Cs6OBr4 (space group R-3c) by LAK (remark: doubtful) -> hole mass (harmonic mean over directions) 7.335 m_e
MoSe8W3 (space group Pmm2), uniaxial [010] strain of +3.6%, laterally clamped by PBE+D3(BJ) -> hole mass (harmonic mean over directions) 1.006 m_e, energy relative to the unstrained cell 4.278 meV/atom, uniaxial stress, positive in tension 1.706 GPa
AlN4Sc2Y (space group R3m) by r2SCAN -> hole mass (harmonic mean over directions) 0.421 m_e
Ga2InN6Sc3 (space group Cm), (001) in-plane biaxial strain of +1.5% by PBEsol (remark: doubtful) -> hole mass (harmonic mean over directions) 0.955 m_e